crystal, system, theory, remark, reaction energy for uptake of the ligand [eV]
MgF2(110), "reaction Mg* + F* + Ga(NMe2)3(g) → Mg(NMe2)* + GaF(NMe2)2(g) at a top Mg atom (originally bonded to 5 F), 1.58 nm² cell", HSE06-D3(BJ)//r2SCAN+rVV10, not checked against measurements, 1.70
non-crystalline HfO2 with 6.7 F atoms per square nanometre, "reaction HfI3* + F* + HI(g) → HfI4* + HF(g) at a top Hf atom (originally bonded to 5 F and 1 O), 1.19 nm² cell", rev-vdW-DF2//r2SCAN+rVV10, "not checked against measurements; a state may be metastable; one patch of a glass that a learned potential made; the surface is metastable, as it has a lower form", 0.29
fluorinated α-Al2O3(0001) with 15.3 F/nm², "reaction Al* + TMEDA(g) → Al(TMEDA)* (TMEDA = tetramethylethylenediamine) at a top Al atom (originally bonded to 3 O and 3 F), 1.37 nm² cell", ωB97M-V//r2SCAN+rVV10, not checked against measurements; a state may be metastable, -0.62
a-AlOF, "reaction Al(acac)2* + F* + Hacac(g) → Al(acac)3* + HF(g) at a top Al atom (originally bonded to 4 F and 2 O), in a rebuilt form of the surface, 1.39 nm² cell", r2SCAN+rVV10, not checked against measurements; a state may be metastable; crowded by its periodic images; one site of one small amorphous model, 1.64
amorphous HfF4, "reaction Hf(PMe3)* + PMe3(g) → Hf(PMe3)2* at a top Hf atom (originally bonded to 6 F), 1.39 nm² cell", RPBE//r2SCAN+rVV10, not checked against measurements; a state may be metastable; one site of one small amorphous model, 0.84
α-AlF3(01-12) at its fivefold-coordinated site, "reaction Al* + F* + HBr(g) → AlBr* + HF(g) at a top Al atom (originally bonded to 5 F), 1.92 nm² cell", RPBE//r2SCAN+rVV10, not checked against measurements; a state may be metastable, 1.24
(100) surface of HfF4, "reaction HfI2* + F* + SiI4(g) → HfI3* + SiFI3(g) at a top Hf atom (originally bonded to 6 F), 1.52 nm² cell", HSE06-D3(BJ)//r2SCAN+rVV10, not checked against measurements; a state may be metastable, 0.36
"fluorinated β-Ga2O3(010), with 11.6 F per nm²", "reaction GaI* + F* + HI(g) → GaI2* + HF(g) at a top Ga atom (originally bonded to 3 F and 2 O), 1.37 nm² cell", RPBE//r2SCAN+rVV10, "not checked against measurements; a state may be metastable; the surface is metastable, as it has a lower form", 0.65